Calculated properties

bare (111)-oriented copper surface, surface Cu atom (bonded to 9 Cu, and to O of the adsorbate; 0.1 Å above the adsorbate-free surface's top heavy atom; one of 4 alike) beside intact adsorbed Sn(OMe)4, coverage 1.14 per nm²
functional: r2SCAN on r2SCAN+rVV10 geometries
remark: partly dissociated, with a bond stretched by over 18%
Bader charge of Cu (ground state): 0.19 e
Bader charge of Cu (with the core hole, counting its charge): 0.69 e
range of the initial-state Cu 2p3/2 shifts over the like atoms (highest less lowest): 0.15 eV

gaseous SnMeCl3, name: trichloro(methyl)tin
functional: binary-encounter-Bethe (BEB) theory on G0W0 levels//ωB97X-D3(BJ)
remark: not checked against measurements
total electron-impact ionization cross section at 100 eV: 15.9 Å²
total electron-impact ionization cross section at 200 eV: 12.1 Å²
total electron-impact ionization cross section at 500 eV: 6.87 Å²
total electron-impact ionization cross section at 1000 eV: 4.10 Å²

the reaction SiH2Cl2* → SiHCl2* + H* on Ni-terminated δ-Ni2Si(100) (axes b < a < c) precovered with 2.9 PF3 per nm², 1.05 nm² cell
functional: harmonic transition-state theory on optB88-vdW//rev-vdW-DF2
remark: the same calculation in rev-vdW-DF2 missed its lab check on clean surfaces' barriers; the layer rearranges into a higher form than its reference, and a lower one may exist
log10 of the backward rate constant in s⁻¹ (300 °C, per site at unit coverages): 10.2
log10 of the reaction probability per collision from the gas (300 °C, if the layer doesn't block it): 0.0

unsupported 6-cation-layer ZrO2 (-111) slab cleaved from the monoclinic P21/c phase, with 2 H2O taken up on each face, doped with 1 Al for Zr and 1 interstitial H per 44 Å² cell, dopants in the second cation layer
functional: PBEsol on r2SCAN+rVV10 geometries
remark: not checked against measurements
solution energy (taking up corundum and H2O and giving off monoclinic ZrO2): 0.902 eV per Al

the reaction N2H4* → 2 NH2* on Rh(111) precovered with 3.0 PF3 per nm², 1.01 nm² cell
functional: harmonic transition-state theory on optB88-vdW//rev-vdW-DF2
remark: the same calculation in rev-vdW-DF2 missed its lab check on clean surfaces' barriers
log10 of the forward rate constant in s⁻¹ (200 °C): 9.5
log10 of the forward rate constant in s⁻¹ (300 °C): 10.2
log10 of the forward rate constant in s⁻¹ (400 °C): 10.7
log10 of the backward rate constant in s⁻¹ (300 °C, per site at unit coverages): -0.7

Al2SiO5 in the amorphous state, reaction Al-O + H2 → Al-H + H-O of one molecule with one Al-O bond, at one 1.74 Å bond picked as typical, with the attacked Al bonded to 4 O, and the leaving O to 3 Al at angles of 100° and 129° to the bond
functional: r2SCAN+rVV10
remark: this method missed its lab check on reaction energies; a learned potential made the glass; other bonds change too; the search is unsure in glasses with a metal; the attacked bond doesn't fully break
reaction energy (from the free gas and the empty glass, negative if favourable): 2.22 eV

the aqueous equilibrium [Hf(C2H4NO2)(OH)5]²⁻ + C2H5NO2 ⇌ [Hf(C2H4NO2)2(OH)4]²⁻ + H2O, ligand, in any protonation state: glycinate
functional: PBE0-D3(BJ)/SMD//B3LYP-D4 with no outer waters
remark: not checked against measurements, and ωB97M-V/SMD's mean absolute error on binding constants is 9.3 log units
log10 of the equilibrium constant at 25 °C: 3.4

GaAs (F-43m), Ge on Ga's site at the As core of the perfect 60° dislocation, Burgers vector 1/2⟨110⟩, line along ⟨110⟩, glide plane (111), core structure: glide set, with a 5/7 ring and a single period, one defect per 16.0 Å of line
functional: DFT-r2SCAN
distance from Ge to its nearest atom (at the core, charge +1): 2.40 Å
Löwdin charge of Ge (at the core, charge +1): 0.25 e
distance of its best site from the core's centre (charge +1): 2.9 Å
excess Voronoi volume of its best site in the clean core (charge +1): -6.3 %

Ge(100)-(2×1) with the dangling bond of every dimer atom saturated by one H, N atom (in C8H24N4Ta; bonded to 2 C and Ta; N-C 1.45 Å, N-Ta 1.97 Å; one of 3 alike) of the adsorbed product of the step Ge-H* + Ta(NMe2)5 → Ge-Ta(NMe2)4* + HNMe2, coverage 0.78 per nm²
functional: r2SCAN ΔSCF on r2SCAN+rVV10 geometries
remark: not checked against measurements; the product may have lower forms
core-level N 1s binding-energy shift (relative to N bonded to 2 C and Ta in gaseous Ta(NMe2)5, a mean over 5 such atoms): 0.42 eV
initial-state part of the N 1s shift (relative to N bonded to 2 C and Ta in gaseous Ta(NMe2)5, a mean over 5 such atoms): 1.81 eV
final-state (screening) part of the N 1s shift (relative to N bonded to 2 C and Ta in gaseous Ta(NMe2)5, a mean over 5 such atoms): -1.39 eV

the aqueous cleavage of the Si-Si bond of SiH(OSiH3)2-SiH3 (a cluster model of silicon's native oxide) by HF2⁻ with NH4⁺, 3 further explicit waters, etchant at 1 mol/L, its parts already together, associative path
functional: r2SCAN-D4/SMD//B3LYP-D4
remark: this method missed its lab check; the change with temperature is unreliable; B3LYP-D4 and ωB97M-V disagree, so the saddle may be misplaced
log10 of the Eyring rate per bond in s⁻¹ (80 °C, 1 mol/L of preassociated etchant): 0.7

ZnTe (F-43m), chlorine on the tellurium sublattice at the Zn-core 30° Shockley partial dislocation, Burgers vector 1/6⟨112⟩, line along ⟨110⟩, glide plane (111), core structure: glide set, unreconstructed, one defect per 17.3 Å of line
functional: DFT-r2SCAN
distance from Cl to its nearest atom (in the bulk, charge +1): 2.60 Å
Löwdin charge of Cl (in the bulk, charge +1): -0.66 e

4H polytype SiC(11-20), adsorbed O coverage 7.5 nm⁻² on the initially clean surface, reaction 1/2 O2(g) → O(surface), 1.07 nm² cell
functional: rev-vdW-DF2//r2SCAN+rVV10
remark: r2SCAN+rVV10 missed its lab check on metals; a rebuilt layer, which a real surface needn't reach
mean reaction energy (from zero up to this coverage): -4.28 eV
mean reaction energy (from 3.7 per nm² up to this coverage): -4.53 eV

AlCl3(ads) on (Al,Ni)-terminated NiAl(110) with CH2CHCH2(ads) already present at 3.2 nm⁻², 0.94 nm² cell
functional: rev-vdW-DF2
remark: this method missed its lab check on clean surfaces
adsorption energy (negative if bound): -1.89 eV
change in adsorption energy from the clean surface (positive if weaker): -0.20 eV

beta-Si3N4 (P63/m), C on N's site next to Si on N's site, charge -1, spin 1/2, on the N site with 3 Si at a mean 1.73 Å and the N site with 3 Si at a mean 1.73 Å, about C1 symmetry, nucleus: Si with 3 N at 1.73 to 1.74 Å and 1 Si at 2.19 Å, 3.55 Å from the atom with the most spin
functional: DFT-HSE06
remark: this charge is never the stable one
net spin on the atom (in its Voronoi cell): 0.021 electrons
net s spin on the atom (in its PAW sphere): 0.007 electrons
net p spin on the atom (in its PAW sphere): 0.007 electrons
net d spin on the atom (in its PAW sphere): 0.002 electrons

S on a Si site at the Si-terminated NiSi2(111)/O-terminated α-quartz SiO2(0001) coincidence interface, one solute atom per 0.88 nm², matched at 7:4 surface cells, rotated by 19.1°, SiO2 strained by 2.4% and 2.4%
functional: DFT-PBEsol
remark: not checked against measurements; an idealized interface, with no sites tried inside the SiO2; the partner has distorted; the solute relaxes over 1 Å off that site
segregation energy from a substitutional site in bulk NiSi2 (negative if bound) (most stable site): -1.35 eV

interstitial H in amorphous In-Al-Zn oxide (In:Al:Zn = 3:1:2), mean over sites
functional: DFT-HSE06
remark: a learned potential made the glass; not checked against measurements; the RPA puts such levels lower in energy; some of its traps are shallow in r2SCAN, and may ionise in a larger cell
transition level below conduction band (+1/-1): -0.61 eV
transition level below conduction band (+1/-1, after any downhill hop at each charge): -0.63 eV